Crystal, System, Theory, Remark, Result
isolated neutral Mg–Ir atom pair, "lowest electronic state found, the interaction energy over the bare nuclei's repulsion", scalar-relativistic r2SCAN, not checked against measurements, Coulomb screening function at an internuclear distance of 0.6 Å 0.0335; Coulomb screening function at an internuclear distance of 0.7 Å 0.0230; Coulomb screening function at an internuclear distance of 0.8 Å 0.0162
isolated neutral Sr–Pd atom pair, "lowest electronic state found, the interaction energy over the bare nuclei's repulsion", scalar-relativistic r2SCAN, not checked against measurements, Coulomb screening function at an internuclear distance of 2.2 Å -0.000211
isolated neutral S–Bi atom pair, "lowest electronic state found, the interaction energy over the bare nuclei's repulsion", scalar-relativistic r2SCAN, "not checked against measurements; lacks spin-orbit coupling, which matters here", Coulomb screening function at an internuclear distance of 1 Å 0.00863; Coulomb screening function at an internuclear distance of 1.1 Å 0.00630; Coulomb screening function at an internuclear distance of 1.2 Å 0.00461; Coulomb screening function at an internuclear distance of 1.3 Å 0.00332; Coulomb screening function at an internuclear distance of 1.4 Å 0.00232; Coulomb screening function at an internuclear distance of 1.5 Å 0.00156
isolated neutral Br–Ta atom pair, "lowest electronic state found, the interaction energy over the bare nuclei's repulsion", scalar-relativistic r2SCAN, "not checked against measurements; lacks spin-orbit coupling, which matters here", Coulomb screening function at an internuclear distance of 1.8 Å 0.000107; Coulomb screening function at an internuclear distance of 2 Å -0.000105; Coulomb screening function at an internuclear distance of 2.2 Å -0.000222